DFT results

We ran r2SCAN on the (011̄) surface of triclinic Zn₂Ga₂S₅ (P1, no. 1) and found that its γ_surf is 0.58 J m-2.